## PbSn4SeTe4 in I4/mmm, (100) surface, 8.8 Å film
r²SCAN results
computed bandgap energy: 0.6 eV

## (11-20)-oriented RhAl3S6 surface in R-3, 9.0 Å thick layer
HISS results
CBM depth below vacuum: 5.5 eV

## Ag3ZnAl6 in P-3m1, (10-10) surface, 10.2 Å film
HSE03 results
mean density of states in a window of roughly ±0.2 eV centred on E_F: 0.335 states/eV per atom

## (10-10)-oriented Au2Cu3In surface in P-62m, 4.2 Å thick layer
r2SCAN+SOC results
remark: doubtful
mean density of states in a window of roughly ±0.2 eV centred on E_F: 0.276 states/eV per atom

## ScHfGa6 in P4/mmm, neutral Ga vacancy (next to 8 Ga, 2 Hf and 2 Sc), 32-atom cell
r2SCAN+SOC results
remark: doubtful
mean density of states in a window of roughly ±0.4 eV centred on E_F: 0.303 states/eV per atom

## Ir2Rh9Pt in P4/mmm, neutral vacant rhodium site (site 4 of 4), 48-atom supercell
BLYP results
mean density of states in a window of roughly ±0.4 eV centred on E_F: 1.334 states/eV per atom

## (110)-oriented La5InSe4 surface in I4/m, 13.7 Å thick layer
r2SCAN+SOC results
mean density of states in a window of roughly ±0.2 eV centred on E_F: 0.448 states/eV per atom

## Cs2AgAuBr6 in I4/mmm
r²SCAN results
mass per unit volume: 5.071 g/cc
mean distance to the closest neighbouring atom: 2.772 angstrom
a-axis lattice constant: 7.681 angstrom
cell length c: 11.66 angstrom
mean nearest-neighbor distance d_NN(Br): 2.499 angstrom